DFT results

Calculations on a Zn atom (bonded to 4 O; 3.39 Å from the defect) at an O vacancy holding one H (charge -1; as H on metal; the missing O was bonded to 2 In, 1 Ga and 1 Zn; nearest metals Ga at 1.7 Å, Zn at 2.6 Å, In at 2.6 Å, In at 3.0 Å and Zn at 3.4 Å) in amorphous InGaZnO4 of low density (4.75 g/cm³) with LAK on r2SCAN geometries (remark: such values missed their lab check; a learned potential made the glass; it may ionize in a larger cell; metals trap two of the electrons, and in HSE06 such forms are almost never as stable as charge +1; includes a lasting rearrangement of the glass) yield a quadrupole coupling C_Q of ⁶⁷Zn of -30.5 MHz.